Au5Zn2 in C2/c, (100) surface, 12.7 Å film
functional: DFT-r2SCAN
specific surface energy: 1.2 J/m²

CsCuS in Cmcm, (100) surface, 10.5 Å film
functional: DFT-r2SCAN
specific surface energy: 0.3 J/m²

intermetallic Ba3Pd2Ga2(100) in Immm, 6.5 Å thick film
functional: DFT-HSE06
remark: doubtful: it includes the strain energy of another functional's geometry
specific surface energy: 0.6 J/m²

intermetallic Sc5Ru4Ga(101) in P4/mmm, 9.4 Å thick film
functional: vdW-DF2
remark: doubtful: it includes the strain energy of another functional's geometry
specific surface energy: 1.7 J/m²

intermetallic MgLaY(100) in I4mm, 9.4 Å thick film
functional: DFT-r2SCAN
specific surface energy: 0.9 J/m²

Li4CuNBr2(100) in Immm, 3.6 Å thick film
functional: DFT-HSE06
remark: doubtful: it includes the strain energy of another functional's geometry
specific surface energy: 0.6 J/m²

tantalum iron boride (TaFeB4) in P6/mmm, (11-20) face, 9.3 Å thick film
functional: PET-OMat-S (machine-learned potential)
specific surface energy: 2.3 J/m²

IrPTe(010) in Pca2_1, 12.1 Å thick film
functional: DFT-r2SCAN
specific surface energy: 0.8 J/m²

intermetallic VMo3(010) in Immm, 6.5 Å thick film
functional: DFT (LDA)
remark: doubtful: it includes the strain energy of another functional's geometry
specific surface energy: 3.5 J/m²

intermetallic Fe2Co2PtNi(10-10) in P-3m1, 7.0 Å thick film
functional: WC
remark: doubtful: it includes the strain energy of another functional's geometry
specific surface energy: 2.2 J/m²

filled beta-Mn-type Mo3Pd2N(001), 6.8 Å thick film
functional: HSE03
remark: doubtful: it includes the strain energy of another functional's geometry
specific surface energy: 2.7 J/m²

Sc2BiS in R-3m, (11-20) surface, 3.8 Å film
functional: r2SCAN+SOC
specific surface energy: 0.8 J/m²

β-uranium disilicide(11-20), 4.0 Å thick film
functional: PBEsol+SOC
remark: doubtful: differences from other cells or methods may come from unequal k-meshes, smearings or other settings
specific surface energy: 1.6 J/m²

In5N2As2Sb in Cm, (010) surface, 8.0 Å film
functional: SOGGA
remark: doubtful: it includes the strain energy of another functional's geometry
specific surface energy: 0.5 J/m²

intermetallic Ca2Pd2Ag(100) in Immm, 4.5 Å thick film
functional: r2SCAN+SOC
remark: doubtful: it includes the strain energy of another functional's geometry
specific surface energy: 1.0 J/m²

ordered Mg0.5Cd0.5Te(010) in C2/m, 6.3 Å thick film
functional: MS-B86bl
remark: doubtful: it includes the strain energy of another functional's geometry
specific surface energy: 0.4 J/m²